Formula; Space group; System; Functional; Remark; Result; measured
Sb6STe8; -; sheet, +0.8% biaxial strain in its plane; AM05; -; CBM depth below vacuum 4.45 eV; -
MgSc2C2; P-6m2; biaxial ε_∥ = +1%, (0001) plane; MACE-MPA-0 (machine-learned potential); without LO-TO splitting; highest optical phonon frequency at Γ 536 cm^-1; -
Cu6AlGe; Pmm2; -; PET-OMAD-S (machine-learned potential); -; lowest zone-centre optic mode frequency (negative when imaginary) 105.1 cm^-1; -
Sc2Au2O3Se3; C2; uniaxial strain ε = -1% along [100]; PET-OMAD-S+D3(BJ) (machine-learned potential); -; "strain energy E_s 0.821 meV atom⁻¹; uniaxial stress (tension positive) -1.508 GPa"; -
Zn4Te3S; Cc; P1 order with 42% unlike pairs; PW91; -; volume per atom 27.6 Å^3/atom; -
SrPdO2; P4/mmm; biaxial ε_∥ = +1%, (100) plane; GGA-PBEsol; -; "near-Fermi-level density of states (DOS, window half-width ≈ 0.2 eV) 0.525 states/eV per atom; average electron speed at the Fermi level 2.537 10⁵ m/s; strain energy E_s 1.620 meV atom⁻¹; mean in-plane normal stress in the tension-positive convention 1.928 GPa"; -
In2Ga3AuBi6; P3m1; -; PBE+D3(BJ); doubtful: it includes the strain energy of another functional's geometry; ΔE_f 0.16 eV/atom; -
Ba3HfTi2O9; Amm2; -; r²SCAN; -; computed bandgap 2.99 eV; -
ScInN2; C2/m; +1% biaxial strain in the (001) plane; GGA-PBEsol; -; "longest Sc bond length in the first coordination shell 2.299 Å; relative change in the (001) interplanar spacing -0.766 %"; -
FeCoZnSi; F-43m; at 3 GPa; GGA-PBE; -; magnetic moment per atom 0.90 μB per atom; -
AlAs; Cmcm; -; WC; doubtful: it includes the strain energy of another functional's geometry; energy relative to zinc blende 212.7 meV atom⁻¹; -
MnFeAuAl; F-43m; cell parameters taken from MnFeNiAl; revPBE; -; magnetic moment per atom 1.18 μB per atom; -
Ti2NbVSi8; Pmm2; -; revTPSS; doubtful: it includes the strain energy of another functional's geometry; ΔE_f -0.59 eV/atom; -
HfTa2Nb2N5; I4mm; I4mm order with 40% unlike pairs; GGA-PBEsol; -; "lattice parameter a 3.104 Å; c 22.23 Å; theoretical density 12.35 g/cc; mean nearest-neighbour distance 2.180 Å"; -
SnHfSiO6; P2; -; MACE-MPA-0 (machine-learned potential); -; ΔE_f -2.60 eV/atom; -
CsF; F-43m; -; PBE+SOC; -; "Voigt–Reuss–Hill shear modulus 3.18 GPa; E_Hill 9.08 GPa; energy difference ΔE vs. the rock salt (B1) structure 74.05 meV atom⁻¹; Hill-averaged Poisson ratio 0.427; polycrystalline longitudinal sound velocity 2.664 km s⁻¹"; CsF (NaCl structure, Fm-3m): shear modulus 9.61 GPa (polycrystal, 298 K, Voigt-Reuss-Hill average of single-crystal constants, from single-crystal elastic constants), Young's modulus 25.41 GPa (polycrystal, 298 K, Voigt-Reuss-Hill average of single-crystal constants, from single-crystal elastic constants), Poisson's ratio 0.323 (polycrystal, 298 K, Voigt-Reuss-Hill average of single-crystal constants, from single-crystal elastic constants)